At the r²SCAN+rVV10 level, an isolated slab of 6 cation layers cut parallel to the ($\bar{2}$01) plane of β-Ga$_{2}$O$_{3}$ (space group C2/m) (2×1 slab with H$_{2}$O adsorbed on both sides, 4 per 45 Å² on each, indexed to a 12.2 × 3.0 × 5.8 Å cell) (remark: not checked against measurements) shows an energy relative to the bulk β (C2/m) phase and free H2O at 0 K of -144.5 meV per cation.